When Si on N's site in wurtzite AlN (P63mc) (charge +1, spin 1, about Cs symmetry, nucleus: Al with 4 N at 1.86 to 1.93 Å, 4.7 Å from the atom with the most spin, mean of 2 alike) is calculated with r2SCAN on HSE06 geometries, the spin-up minus spin-down electron count in the atom's Voronoi cell is 0.009 electrons.